additional O atom in a-Ta50Si20N30, in one cell, at the highest saddle of the easiest endless path, with nearby atoms Ta 2.02, Ta 2.17, Ta 2.27 Å away, without zero-point energy / r2SCAN (remark: not checked against measurements; for H in metallic glasses such barriers are mostly above the measured ones; a learned potential made the glass) / activation energy of permeation (per atom, from triplet O2 gas) -1.43 eV
additional O atom in a-Ta50C25N25, in one cell, at the highest saddle of the easiest endless path, with nearby atoms Ta 2.04, Ta 2.08, Ta 2.09 Å away, without zero-point energy / RPBE on rescaled r²SCAN geometries (remark: not checked against measurements; for H in metallic glasses such barriers are mostly above the measured ones; a learned potential made the glass) / activation energy of permeation (per atom, from triplet O2 gas) -0.92 eV / activation energy of diffusion 2.23 eV
additional C atom in a-Ti42Si8N50, in one cell, at the highest saddle of the easiest endless path, with nearby atoms N 1.33, Ti 2.09, Ti 2.15, Ti 2.22 Å away, without zero-point energy / PBEsol on rescaled r²SCAN geometries (remark: not checked against measurements; for H in metallic glasses such barriers are mostly above the measured ones; a learned potential made the glass) / activation energy of permeation (per atom, from diamond) 2.81 eV
additional O atom in a-Ru50Ta50, in one cell, at the highest saddle of the easiest endless path, with nearby atoms Ta 2.01, Ta 2.05, Ru 2.11, Ru 2.29 Å away, without zero-point energy / PBEsol on rescaled r²SCAN geometries (remark: not checked against measurements; for H in metallic glasses such barriers are mostly above the measured ones; a learned potential made the glass) / activation energy of permeation (per atom, from triplet O2 gas) -1.49 eV / activation energy of diffusion 1.73 eV
an extra H atom in amorphous Ti35Al15N50, in one cell, at the highest saddle of the easiest endless path, with nearby atoms Ti 1.69, Al 1.88, N 2.06 Å away, without zero-point energy / RPBE on rescaled r²SCAN geometries (remark: not checked against measurements; one hop may have a higher saddle; for H in metallic glasses such barriers are mostly above the measured ones; a learned potential made the glass) / activation energy of permeation (per atom, from H2 gas) 1.42 eV / activation energy of diffusion 1.84 eV
additional O atom in a-Mo2C, mean over cells, without zero-point energy / r2SCAN (remark: not checked against measurements; for H in metallic glasses such barriers are mostly above the measured ones; a learned potential made the glass) / activation energy of permeation (per atom, from triplet O2 gas) -0.17 eV / activation energy of diffusion 2.39 eV
additional F atom in a-Mo2C, in one cell, at the highest saddle of the easiest endless path, with nearby atoms Mo 2.04, Mo 2.06, Mo 2.24, Mo 2.36, Mo 2.49 Å away, without zero-point energy / r2SCAN (remark: not checked against measurements; an unconverged hop may be higher; for H in metallic glasses such barriers are mostly above the measured ones; a learned potential made the glass) / activation energy of permeation (per atom, from F2 gas) 0.42 eV
an extra F atom in amorphous MoN, in one cell, at the highest saddle of the easiest endless path, with nearby atoms Mo 2.06, Mo 2.07, Mo 2.14, N 2.21, N 2.23, N 2.33, Mo 2.51 Å away, without zero-point energy / r2SCAN (remark: not checked against measurements; for H in metallic glasses such barriers are mostly above the measured ones; a learned potential made the glass) / activation energy of permeation (per atom, from F2 gas) -0.50 eV